Calculated properties

When tin monoxide (SnO) (F4̄3m) is calculated with DFT-r2SCAN (remark: doubtful: it includes the strain energy of another functional's geometry), the relative energy vs. the Cmc21 polymorph is 479.0 meV atom⁻¹.